First-principles data

compound; symmetry; functional; lowest optical phonon at the zone centre (negative if imaginary) [cm⁻¹]
tungsten(VI) oxide (WO₃); Pm-3m; rev-vdW-DF2; -264.6